DFT results

We ran r2SCAN+rVV10 on the added Al atom (originally bonded to 5 F) carrying 2 Me2amd (the surface has 2 F fewer; Me2amd = N,N'-dimethylacetamidinate) on (01-12) face of α-AlF3 after addition of one AlF3 formula unit (lateral cell area of 1.92 nm²) (remark: a state may be metastable) and found that its QTAIM charge of the Al atom is 2.58 e, its summed ligand Bader charge is -1.54 e, its distance the Al atom is displaced outwards is 0.69 Å, its shortest Al-surface bond distance, d_min is 1.77 Å and its remaining back-bond count of the Al atom to the surface is 2.